Calculated properties

the Ti-Pd-In compound TiPd9In2 (P4/mmm) was studied in r2SCAN, where its volume equals 15.6 Å³/atom.

Within r2SCAN, ZnGe14Si17 (Pm) is found to have a formation energy of 0.05 eV/atom.

Y3MgAl2 (P4/mmm) was studied in r2SCAN, where its field gradient Vzz (Mg) equals 0.87 ×10²¹ V/m², its field gradient's asymmetry (Mg) equals 0.00, its quadrupole coupling size (Mg) equals 4.17 MHz, its highest NQR line (Mg) equals 1.25 MHz, its field gradient Vzz (Al) equals -0.62 ×10²¹ V/m² and its field gradient's asymmetry (Al) equals 0.00.

LaYAuSi3 (lanthanum yttrium gold silicide) (Fmmm) was studied in r2SCAN, where its nearest neighbours (Si–Si) equals 2.31 Å, its nearest neighbours (Au–Si) equals 2.41 Å, its nearest neighbours (Y–Si) equals 3.13 Å and its nearest neighbours (La–Si) equals 3.23 Å.

Within r2SCAN, the Zn-Ga compound ZnGa4 (P4/mmm) is found to have an interband ε2 (0.5 eV) of 94, an interband ε2 (0.75 eV) of 72, an interband ε2 (1 eV) of 68, an interband ε2 (1.25 eV) of 55, an interband ε2 (1.5 eV) of 39 and an interband ε2 (2 eV) of 27.

Within r2SCAN, the Rh-Pt-Sn compound Rh3Pt3Sn2 (Pmmm) is found to have a calculated band gap with spin-orbit coupling of 0.00 eV.

Within r2SCAN, MgHf2N3 (magnesium hafnium nitride) (Pnma) is found to have a states at the Fermi level of 0.15 per eV per atom.

Within r2SCAN, La2Ni3ZnGa4 (P-4m2) is found to have a mean Bader basin volume (La) of 21.4 Å³, a mean Bader basin volume (Ni) of 16.7 Å³, a mean Bader basin volume (Zn) of 16.2 Å³ and a mean Bader basin volume (Ga) of 17.4 Å³.

CoMn2Se4 (cobalt manganese selenide) (C2/m) was studied in HSE06, where its calculated gap of one spin equals 1.99 eV.

Cm2WN4 (Fddd) was studied in r2SCAN, where its electron density of states mass equals 0.41 m_e, its effective density of conduction states at 300 K equals 6.5e+18 per cm³, its distance to the next conduction band of its spin equals 1.21 eV, its hole mass equals 1.8 m_e, its hole density of states mass equals 3.1 m_e and its effective density of valence states at 300 K equals 1.4e+20 per cm³.

Ca2MnPd4Ge3 (calcium manganese palladium germanide) (P-4m2) was studied in r2SCAN, where its electrons per atom (filled shells, Mn 3d) equals 5.5, its band centre from the Fermi level (filled shells, Mn 3d) equals -3.43 eV, its electrons per atom (filled shells, Pd 4d) equals 9.3, its band centre from the Fermi level (filled shells, Pd 4d) equals -3.68 eV, its electrons per atom (filled shells, Ge 4s) equals 1.5 and its band centre from the Fermi level (filled shells, Ge 4s) equals -8.93 eV.

the Zr-Ru-In compound Zr5Ru6In (Immm) was studied in r2SCAN, where its nearest neighbours (Zr–Ru) equals 2.77 Å and its nearest neighbours (Ru–In) equals 2.85 Å.

Within r2SCAN, BaPtSi2 (barium platinum silicide) (Cmcm) is found to have an electrons per atom (filled shells, Ba 5p) of 6.0, a band centre from the Fermi level (filled shells, Ba 5p) of -12.97 eV, an electrons per atom (filled shells, Pt 5d) of 9.0, a band centre from the Fermi level (filled shells, Pt 5d) of -3.96 eV, an electrons per atom (filled shells, Si 3p) of 3.1 and a band centre from the Fermi level (filled shells, Si 3p) of -2.99 eV.

Within r2SCAN+rVV10, K5CsO2I2 (Cmmm) is found to have a quadrupole coupling size (O) of 0.958 MHz, a highest NQR line (O) of 0.287 MHz, a field gradient Vzz (I) of 3.78 ×10²¹ V/m², a field gradient's asymmetry (I) of 0.08, a quadrupole coupling size (I) of 62.8 MHz and a highest NQR line (I) of 18.8 MHz.

Within r2SCAN+U, FeCaPoO6 (P-31c) is found to have a formation energy of -1.56 eV/atom.

Within r2SCAN, NdCoSb3 (neodymium cobalt antimonide) (Pbcm) is found to have a mean Bader charge (Nd) of 1.51 e, a mean Bader charge (Co) of -0.23 e and a mean Bader charge (Sb) of -0.43 e.